Calculated properties

| Crystal | Space group | Functional | Result |
|---|---|---|---|
| K(HF)(H₂PO₄) | P2₁/c | DFT-r2SCAN | EFG tensor eigenvalue Vzz for K 0.95 ×10²¹ V/m²; asymmetry parameter of the electric field gradient at K 0.50; K quadrupolar coupling constant CQ (absolute value) 1.39 MHz; highest pure quadrupole resonance frequency of potassium 0.721 MHz; EFG tensor eigenvalue Vzz for P -3.54 ×10²¹ V/m²; asymmetry parameter of the electric field gradient at P 0.46 |
| RbAg₅Cl₈ | P-1 | r²SCAN+rVV10 | EFG tensor eigenvalue Vzz for Rb 3.55 ×10²¹ V/m²; asymmetry parameter of the electric field gradient at Rb 0.84; Rb quadrupolar coupling constant CQ (absolute value) 11.5 MHz; highest pure quadrupole resonance frequency of rubidium 6.37 MHz |
| KCdCrF₆ | P-31c | r²SCAN+U | EFG tensor eigenvalue Vzz for K -0.71 ×10²¹ V/m²; asymmetry parameter of the electric field gradient at K 0.00; K quadrupolar coupling constant CQ (absolute value) 1.04 MHz; highest pure quadrupole resonance frequency of potassium 0.520 MHz; EFG tensor eigenvalue Vzz for Cd 6.96 ×10²¹ V/m²; asymmetry parameter of the electric field gradient at Cd 0.00 |
| Ca₂Rh₂Ga₃ | C2/m | DFT-r2SCAN | EFG tensor eigenvalue Vzz for Ca -3.48 ×10²¹ V/m²; asymmetry parameter of the electric field gradient at Ca 0.20; Ca quadrupolar coupling constant CQ (absolute value) 3.43 MHz; highest pure quadrupole resonance frequency of calcium 0.733 MHz; EFG tensor eigenvalue Vzz for Rh -11.1 ×10²¹ V/m²; asymmetry parameter of the electric field gradient at Rh 0.38 |
| SrLa₂Si₂ | P4/mbm | DFT-r2SCAN | EFG tensor eigenvalue Vzz for Sr 2.31 ×10²¹ V/m²; asymmetry parameter of the electric field gradient at Sr 0.00; Sr quadrupolar coupling constant CQ (absolute value) 17.1 MHz; highest pure quadrupole resonance frequency of strontium 2.85 MHz; EFG tensor eigenvalue Vzz for La 10.6 ×10²¹ V/m²; asymmetry parameter of the electric field gradient at La 0.39 |
| CaCdFeF6 | P42nm | r²SCAN+U | EFG tensor eigenvalue Vzz for Ca 2.71 ×10²¹ V/m²; asymmetry parameter of the electric field gradient at Ca 0.21; Ca quadrupolar coupling constant CQ (absolute value) 2.68 MHz; highest pure quadrupole resonance frequency of calcium 0.571 MHz; EFG tensor eigenvalue Vzz for Cd 6.37 ×10²¹ V/m²; asymmetry parameter of the electric field gradient at Cd 0.34 |
| SrLaCuTeS2 | Cmcm | r²SCAN+rVV10 | EFG tensor eigenvalue Vzz for Sr -3.94 ×10²¹ V/m²; asymmetry parameter of the electric field gradient at Sr 0.20; Sr quadrupolar coupling constant CQ (absolute value) 29.0 MHz; highest pure quadrupole resonance frequency of strontium 4.82 MHz; EFG tensor eigenvalue Vzz for La 7.43 ×10²¹ V/m²; asymmetry parameter of the electric field gradient at La 0.50 |
| Sc₂MgRh₂ | Immm | DFT-r2SCAN | EFG tensor eigenvalue Vzz for Sc -1.97 ×10²¹ V/m²; asymmetry parameter of the electric field gradient at Sc 0.41; Sc quadrupolar coupling constant CQ (absolute value) 10.5 MHz; highest pure quadrupole resonance frequency of scandium 2.20 MHz; EFG tensor eigenvalue Vzz for Mg 2.93 ×10²¹ V/m²; asymmetry parameter of the electric field gradient at Mg 0.52 |